Task: estimate the DFT-PBEsol result for As at the C position (site 5 of 5) in TaSi4C5 (space group P3m1, No. 156) (1 in 20).
Answer: electronic DOS in a window of about ±0.4 eV centered on the Fermi energy 0.203 states/eV per atom

Q: What does DFT-r2SCAN give for La at the Pa position in Pa3Sb4 (space group I-43d, No. 220) (1 in 12)?
A: The electronic DOS in a window of about ±0.4 eV centered on the Fermi energy is 2.151 states/eV per atom.

Q: What does DFT (LDA) give for MgAl (space group P2/m, No. 10)?
A: The electronic DOS in a window of about ±0.4 eV centered on the Fermi energy is 0.433 states/eV per atom.

Task: estimate the DFT-PBEsol result for Al at the Co position (next to 4 Co, 4 Ni and 4 Pt) in FeCo3PtNi3 (space group P-4m2, No. 115) (1 in 12).
Answer: electronic DOS in a window of about ±0.4 eV centered on the Fermi energy 1.090 states/eV per atom, spin polarization around the Fermi energy -53.53 %, total magnetic moment per cell 36.87 μB and largest local spin magnetic moment μ_spin 2.646 μB

Task: estimate the DFT-r2SCAN result for ZrWAlC (space group P-6m2, No. 187).
Answer: electronic DOS in a window of about ±0.4 eV centered on the Fermi energy 0.487 states/eV per atom

Task: estimate the DFT-PBEsol result for PbSi5Ge6 (space group P3m1).
Answer: electronic DOS in a window of about ±0.4 eV centered on the Fermi energy 0.119 states/eV per atom

Q: What does DFT-PBEsol give for a neutral vacancy in hcp Ru (space group P6_3/mmc, No. 194) (36-atom cell)?
A: The electronic DOS in a window of about ±0.4 eV centered on the Fermi energy is 0.846 states/eV per atom.

Q: What does DFT-PBEsol give for a neutral N interstitial in CuO (space group P42/mmc) (32-atom cell)?
A: The electronic DOS in a window of about ±0.4 eV centered on the Fermi energy is 0.510 states/eV per atom.

Task: estimate the DFT (LDA) result for ordered Ta0.5Nb0.5S1.5Se0.5 (space group P3m1, No. 156) (remark: doubtful).
Answer: electronic DOS in a window of about ±0.4 eV centered on the Fermi energy 0.661 states/eV per atom

Task: estimate the SCAN result for NbWAlC (space group P-6m2, No. 187).
Answer: electronic DOS in a window of about ±0.4 eV centered on the Fermi energy 0.429 states/eV per atom

Task: estimate the DFT-PBEsol result for Mo6MnFeAl4 (space group I4mm, No. 107).
Answer: electronic DOS in a window of about ±0.4 eV centered on the Fermi energy 0.723 states/eV per atom, spin polarization around the Fermi energy 1.84 %, largest local spin magnetic moment μ_spin 0.968 μB and energy relative to the composition-weighted average of Mo3MnAl2 and Mo3FeAl2 in their P4mm forms 1.113 meV per atom

Task: estimate the DFT-PBEsol result for ordered Ta0.5Nb0.5As0.5P0.5 (space group Imm2, No. 44).
Answer: electronic DOS in a window of about ±0.4 eV centered on the Fermi energy 0.238 states/eV per atom

Q: What does PBE+D3(BJ) give for Br at the Se position (site 5 of 8) in TaWMo2Se8 (space group P3m1, No. 156) (1 in 24)?
A: The electronic DOS in a window of about ±0.4 eV centered on the Fermi energy is 0.157 states/eV per atom.

Task: estimate the RPBE result for NiCo2S4 (space group I41/amd).
Answer: electronic DOS in a window of about ±0.4 eV centered on the Fermi energy 0.575 states/eV per atom

Task: estimate the revPBE result for Pt at the Ir position in C15 CaIr2 (space group Fd-3m, No. 227) (1 in 16).
Answer: electronic DOS in a window of about ±0.4 eV centered on the Fermi energy 0.837 states/eV per atom

Q: What does GFN1-xTB (tight binding) give for a neutral Si-on-Ge antisite in Si4Ge3C (space group P-43m) (32-atom cell)?
A: The electronic DOS in a window of about ±0.4 eV centered on the Fermi energy is 0.165 states/eV per atom.

Q: What does GFN1-xTB (tight binding) give for NbWMo2S8 (space group Pmm2, No. 25)?
A: The electronic DOS in a window of about ±0.4 eV centered on the Fermi energy is 0.317 states/eV per atom, the Voigt–Reuss–Hill shear modulus is 24.75 GPa, the E_Hill is 64.53 GPa and the frequency of the highest optical mode at Γ in the computed cell is 426.1 cm^-1.

Q: What does DFT-PBEsol give for Fe at the Mn position (site 1 of 2) in Mn2CoNiP2 (space group P2_1/m, No. 11) (12.5% Fe)?
A: The electronic DOS in a window of about ±0.4 eV centered on the Fermi energy is 0.611 states/eV per atom, the spin polarization around the Fermi energy is -43.32 %, the total magnetic moment per cell is 19.26 μB and the largest local spin magnetic moment μ_spin is 2.397 μB.

Task: estimate the r²SCAN+D3(BJ) result for ordered Rb0.25K0.75Bi2 (space group P-4m2, No. 115) (remark: doubtful).
Answer: electronic DOS in a window of about ±0.4 eV centered on the Fermi energy 0.455 states/eV per atom

Task: estimate the DFT-PBE result for YIr2Si2 (space group I4/mmm).
Answer: electronic DOS in a window of about ±0.4 eV centered on the Fermi energy 0.320 states/eV per atom

Q: What does DFT-r2SCAN give for neutral antisite Hf on the Ta sublattice in HfTaCr4N6 (space group P3m1, No. 156) (48-atom cell) (remark: not the ground state)?
A: The electronic DOS in a window of about ±0.4 eV centered on the Fermi energy is 0.359 states/eV per atom, the spin polarization around the Fermi energy is 23.63 %, the total magnetic moment per cell is 35.78 μB and the largest local spin magnetic moment μ_spin is 2.080 μB.

Q: What does DFT-r2SCAN give for Ag6InSn (space group P4/mmm, No. 123)?
A: The electronic DOS in a window of about ±0.4 eV centered on the Fermi energy is 0.293 states/eV per atom.

Q: What does DFT-r2SCAN give for Ag substituting for Pt (site 3 of 3) in Pt8In2As (space group P4/mmm) (12.5% Ag)?
A: The electronic DOS in a window of about ±0.4 eV centered on the Fermi energy is 0.275 states/eV per atom.

Q: What does DFT-r2SCAN give for a neutral Be vacancy (14-fold site) in ThMn12-type Be12Ti (52-atom cell)?
A: The electronic DOS in a window of about ±0.4 eV centered on the Fermi energy is 0.212 states/eV per atom.